Calculated properties

amorphous SiO₂ surface with 4.1 OH groups per nm², band of the Si-O stretch of OH bonded to Si (mixed with the motion of the slab's own bonds; Si-O stretch of O bonded to Mo and Si; the higher in wavenumber of 2 such; 4 modes per cell) at the reacting site after the step O-H* + O-MoOCl3* → (O)2MoOCl2* + HCl (earlier: MoOCl4 binds at O-H and loses Cl as HCl), simulation cell of 1.5 nm² by PBEsol (remark: not checked against measurements; one small patch, and a learned potential made the glass; another conformer than in r2SCAN+rVV10; the product may have lower forms) → integrated IR absorption intensity per cell, polarised along the surface normal 390 km/mol